HSEsol predicts that Bi1 Ge2 Sb3 Te8 (Pm) has a calculated E_g (direct) of 0.445 eV.
LDA gives O2 Pd1 Rb2 (Immm) a B_0 of 70 GPa.
MACE-MPA-0 (machine-learned potential) gives Ba1 Ga2 Ge1 O6 (R3) (R3 configuration, 67% heteroatomic pairs) an atomic volume of 15 A^3/atom.
LDA predicts that HgCd2S2Se (P3m1) has an atomic volume of 25 A^3/atom.